{"compound": "ZnB2GeO6", "space_group": "R-3", "method": "PBEsol", "formation enthalpy [eV per atom]": -2.05}
{"compound": "FePtPd3Ir3", "space_group": "Pmm2", "method": "SevenNet-0 (machine-learned potential)", "wavenumber of the lowest-lying optical phonon at the Brillouin zone centre (negative if imaginary) [1/cm]": 45.16}
{"compound": "Zr4HfSiN2", "space_group": "P-6m2", "system": "on the lattice of Ti4HfSiN2", "method": "r2SCAN", "B0 [GPa]": 307}
{"compound": "CaCe2O4", "space_group": "Fd-3m", "method": "MACE-MPA-0+D3(BJ) (machine-learned potential)", "average volume per atom [Å³/atom]": 17.4}
{"compound": "Gd6GeTe3Se2", "space_group": "C2/m", "method": "MACE-MPA-0 (machine-learned potential)", "remark": "not the ground state; without LO-TO splitting", "highest optical phonon frequency at Γ [1/cm]": 173}
{"compound": "K2GeF6", "space_group": "P-3m1", "system": "+2.4% biaxial strain in the (0001) plane", "method": "PBEsol", "static dielectric constant κ": 8.9}
{"compound": "CsClF6", "space_group": "R-3", "method": "MVS", "remark": "doubtful", "harmonic average of the effective mass of holes over crystal directions [m_e]": 5.211}
{"compound": "TaPtGe", "space_group": "P21/m", "method": "HSE06", "B0 [GPa]": 201}